Simulation summary

## PtSeS (C2/m)
r²SCAN+rVV10 results
electron effective mass along [010]: 0.39 m_0
effective mass m_n* for electrons 6° away from [10−1]: 0.49 m_0
effective mass m_n* for electrons 27° away from [101]: 0.52 m_0

## C15H15BrN4 (P21/m)
r²SCAN+rVV10 results
electron effective mass along [010]: 2.6 m_0
m_e* along c: 14 m_0
effective electron mass along a*: 48 m_0

## Pb2Cd3Se4O12I2 (P2/c)
r²SCAN results
electron effective mass along [010]: 0.39 m_0
conduction-band effective mass at 3° from the c axis: 0.56 m_0
effective electron mass at 3° to the a* axis: 0.83 m_0

## Cs2LiAlBi2 (Ibam)
r²SCAN+rVV10 results
m_e* along c: 0.35 m_0
a-axis electron effective mass: 0.42 m_0
electron effective mass along [010]: 1.5 m_0